- AlMg₂Y (P4/mmm): r2SCAN incompressibility 53 GPa
- Au₅AgSb (P4/mmm): r2SCAN volume 19.6 Å3/atom
- Cu2NiO2 (C2/c): r2SCAN magnitude of the O quadrupole coupling constant 1.08 MHz, highest ν_NQR(O) 0.312 MHz
- CrNb₃P₆O₂₄ (R3): HSE06 calculated electronic band gap 3.95 eV
- RhCu₂Ba₂F₁₂ (P1̄): r2SCAN+U net magnetic moment μ 0.00 μB/atom
- In₂Nb (P4/mmm): r2SCAN In–In nearest-neighbor distance 2.85 Å, Nb–Nb nearest-neighbor distance 3.00 Å
- VScNaBr₆ (P3̄1c): HSE06 max abs(m) in V atomic spheres 2.58 Bohr magnetons
- Cr₃YSr₂O₈ (P4/mmm): r2SCAN+U elastic constant C11 314 GPa, elastic constant C12 129 GPa, elastic constant C13 70.7 GPa, elastic constant C33 228 GPa, elastic constant C44 54.9 GPa, elastic constant C66 126 GPa